Computed values

* pristine TiN(100), RuO4 adsorbed on a full inhibitor layer of butanoic acid (bound by nPrCOOH → C4H7O2* + ½ H2; 5.6 per nm²), less one molecule per cell,, lateral cell area: 1.78 nm²: transition-state theory on optB88-vdW//r2SCAN+rVV10 (remark: not checked against measurements; with estimated vibrations) Arrhenius desorption activation energy of the intact molecule at 250 °C 4.57 eV, log10 of the rate coefficient for molecular desorption in s⁻¹ at 150 °C -36.6, log10 of the rate coefficient for molecular desorption in s⁻¹ at 250 °C -26.2, log10 of the rate coefficient for molecular desorption in s⁻¹ at 350 °C -19.1
* bare a-HfO$_{2}$, (cyclopentadienyl)tris(dimethylamido)hafnium adsorbed, lateral cell area: 1.19 nm²: transition-state theory on optB88-vdW//r2SCAN+rVV10 (remark: not checked against measurements; crowded by its periodic images; one patch of a glass that a learned potential made) Arrhenius desorption activation energy of the intact molecule at 250 °C 2.74 eV, log10 of the rate coefficient for molecular desorption in s⁻¹ at 150 °C -8.9, log10 of the rate coefficient for molecular desorption in s⁻¹ at 250 °C -2.6, log10 of the rate coefficient for molecular desorption in s⁻¹ at 350 °C 1.6, log10 of the rate coefficient for molecular desorption in s⁻¹ at 450 °C 4.6
* (110) face of tungsten with a half monolayer of atomic oxygen adsorbed in threefold hollow positions (2×1 periodicity), tetrakis(dimethylamido)hafnium adsorbed on a full inhibitor layer of (dimethylamino)trimethylsilane (bound by SiMe3(NMe2) → SiC3H9* + C2H6N*; 1.2 per nm²), lateral cell area: 1.70 nm²: transition-state theory on r2SCAN+rVV10 (remark: not checked against measurements; with estimated vibrations) Arrhenius desorption activation energy of the intact molecule at 250 °C 0.80 eV, log10 A (s⁻¹), molecular desorption, 250 °C 19.1, log10 of the rate coefficient for molecular desorption in s⁻¹ at 150 °C 9.6, log10 of the rate coefficient for molecular desorption in s⁻¹ at 250 °C 11.4, log10 of the rate coefficient for molecular desorption in s⁻¹ at 350 °C 12.6
* amorphous SiO$_{2}$ film surface with an areal OH density of 4.1/nm², H2 adsorbed on a full inhibitor layer of butanoic acid (bound by nPrCOOH + OH* → C4H7O2* + H2O; 3.4 per nm²), lateral cell area: 1.45 nm²: transition-state theory on r2SCAN+rVV10 (remark: this method missed its lab check on layers' densities and losses; one patch of a glass that a learned potential made; the slab has a lower form) Arrhenius desorption activation energy of the intact molecule at 250 °C 0.00 eV, log10 A (s⁻¹), molecular desorption, 250 °C 12.8, log10 of the rate coefficient for molecular desorption in s⁻¹ at 150 °C 12.7, log10 of the rate coefficient for molecular desorption in s⁻¹ at 250 °C 12.7, log10 of the rate coefficient for molecular desorption in s⁻¹ at 350 °C 12.7, log10 of the rate coefficient for molecular desorption in s⁻¹ at 450 °C 12.7
* bare Ru(0001), bis(ethylcyclopentadienyl)ruthenium adsorbed on a full inhibitor layer of pinacolborane (bound by HBpin → BC6H12O2* + ½ H2; 2.5 per nm²), 1.57 nm² cell: transition-state theory on r2SCAN+rVV10 (remark: not checked against measurements; with estimated vibrations) Arrhenius desorption activation energy of the intact molecule at 250 °C 0.54 eV, log10 A (s⁻¹), molecular desorption, 250 °C 18.2, log10 of the rate coefficient for molecular desorption in s⁻¹ at 150 °C 11.8, log10 of the rate coefficient for molecular desorption in s⁻¹ at 250 °C 13.0